Calculations on an O atom (bonded to 1 In and 2 Ga; 2.75 Å from the defect) at an O vacancy holding two H (charge 0; as two H on metals; the missing O was bonded to 2 Ga and 1 Zn; nearest metals Ga at 1.7 Å, Zn at 2.6 Å, Ga at 2.6 Å, Ga at 3.1 Å and Ga at 3.1 Å) in non-crystalline In–Ga–Zn oxide with [In]:[Ga]:[Zn] = 1:2:1 with HSE06 on r2SCAN geometries (remark: such values missed their lab check; a learned potential made the glass; includes a lasting rearrangement of the glass) yield a ¹⁷O C_Q of 5.94 MHz.
Calculations on SiH2I2* → SiHI2* + H* on Si/Ti-terminated Ti5Si3(0001) with harmonic transition-state theory on optB88-vdW//rev-vdW-DF2 (remark: the same calculation in rev-vdW-DF2 missed its lab check on barriers; the program warned about an electronic state; the barrier may be too low, as DFT didn't follow the whole path; it probably has a faster way to split) yield a log₁₀(k_−1/s⁻¹), reverse step, per site with θ = 1 for each reacting adsorbate, T = 300 °C of -1.1 and a log10 of the reaction probability per gas-surface collision at 300 °C of 0.0.